Calculated properties

We ran PBEsol on ScNiSi3(100) surface (#65) (3.8 Å thick film) and found that its surface energy is 1.71 J/m2.
When RuIrO4(110) surface (#109) (6.7 Å thick film) is calculated with optB86b-vdW (remark: doubtful: it includes the strain energy of another functional's geometry), the surface energy is 2.18 J/m2.
We ran r2SCAN on the (11-20) surface of HfCuZn (P-6m2) (10.7 Å film) and found that its surface energy is 1.93 J/m2.
We ran HISS on scandium digermanide(001) surface (#63) (9.4 Å thick film) (remark: doubtful: it includes the strain energy of another functional's geometry) and found that its surface energy is 1.23 J/m2.
We ran r2SCAN on PtPd6Au2(100) surface (#12) (8.3 Å thick film) and found that its surface energy is 1.63 J/m2.
When FeCo5(10-10) surface (#189) (3.7 Å thick film) is calculated with r2SCAN (remark: doubtful: it includes the strain energy of another functional's geometry), the surface energy is 2.47 J/m2.
We ran PET-OMAD-S (machine-learned potential) on the (110) surface of Y2ScZn (P4mm) (9.7 Å film) and found that its surface energy is 0.94 J/m2.
We ran PBEsol on Fr4RbBr5(100) surface (#71) (7.7 Å thick film) and found that its surface energy is 0.19 J/m2.
When Ag4CuZn5(110) surface (#123) (8.4 Å thick film) is calculated with PET-MAD-S 1.6 (machine-learned potential), the surface energy is 1.04 J/m2.
When hafnium germanate(100) surface (#113) (6.9 Å thick film) is calculated with HSE06, the surface energy is 1.06 J/m2.
When MgV2Ir3(110) surface (#123) (9.9 Å thick film) is calculated with SevenNet-0 (machine-learned potential), the surface energy is 1.81 J/m2.
We ran r2SCAN+rVV10 on LaRhNiAl2(100) surface (#129) (8.5 Å thick film) and found that its surface energy is 1.70 J/m2.